DFT results

Hf3CP2 (P-3m1); DFT-r2SCAN; electron occupation of the 5d subshell per hafnium atom 3.0; electron occupation of the 2p subshell per carbon atom 3.4; C 2p-band center vs. EF (occupied states) -3.71 eV; electron occupation of the 3p subshell per phosphorus atom 3.8; P 3p-band center vs. EF (occupied states) -4.38 eV
SbAt3Cl8 (P-1); r2SCAN+rVV10; electron occupation of the 5s subshell per antimony atom 1.3; centre of gravity of the occupied Sb 5s states with respect to the top of the valence band -11.43 eV; electron occupation of the 5p subshell per antimony atom 2.2; electron occupation of the 6p subshell per astatine atom 4.5; centre of gravity of the occupied At 6p states with respect to the top of the valence band -2.10 eV; electron occupation of the 3p subshell per chlorine atom 5.4
intermetallic CsMg4Pb2 (R-3m); DFT-r2SCAN; electron occupation of the 5p subshell per cesium atom 6.0; Cs 5p-band center vs. EF (occupied states) -10.16 eV; electron occupation of the 6s subshell per lead atom 1.8; Pb 6s-band center vs. EF (occupied states) -8.80 eV; electron occupation of the 6p subshell per lead atom 4.1; Pb 6p-band center vs. EF (occupied states) -2.09 eV
intermetallic TiFe2Pt (P4/mmm); DFT-r2SCAN; electron occupation of the 3d subshell per titanium atom 2.9; Ti 3d-band center vs. EF (occupied states) -2.42 eV; electron occupation of the 3d subshell per iron atom 6.7; Fe 3d-band center vs. EF (occupied states) -2.62 eV; electron occupation of the 5d subshell per platinum atom 9.0; Pt 5d-band center vs. EF (occupied states) -4.32 eV
Zr5InGa2 (I4/mcm); DFT-r2SCAN; electron occupation of the 4d subshell per zirconium atom 3.0; Zr 4d-band center vs. EF (occupied states) -1.37 eV; electron occupation of the 5s subshell per indium atom 1.1; In 5s-band center vs. EF (occupied states) -6.00 eV; electron occupation of the 5p subshell per indium atom 2.6; In 5p-band center vs. EF (occupied states) -1.83 eV
LaPt3Si (lanthanum platinum silicide) (P4mm); DFT-r2SCAN; electron occupation of the 3p subshell per silicon atom 2.7; Si 3p-band center vs. EF (occupied states) -4.65 eV
intermetallic LaIrSn3 (I4mm); DFT-r2SCAN; electron occupation of the 5d subshell per lanthanum atom 2.1; La 5d-band center vs. EF (occupied states) -2.66 eV; electron occupation of the 4f subshell per lanthanum atom 0.2; La 4f-band center vs. EF (occupied states) -1.41 eV; electron occupation of the 5d subshell per iridium atom 8.2; Ir 5d-band center vs. EF (occupied states) -3.04 eV
intermetallic In5Ga2Sn4 (P2/m); DFT-r2SCAN; electron occupation of the 4p subshell per gallium atom 1.8; Ga 4p-band center vs. EF (occupied states) -4.14 eV; electron occupation of the 5s subshell per tin atom 1.6; Sn 5s-band center vs. EF (occupied states) -6.41 eV; electron occupation of the 5p subshell per tin atom 2.2; Sn 5p-band center vs. EF (occupied states) -3.33 eV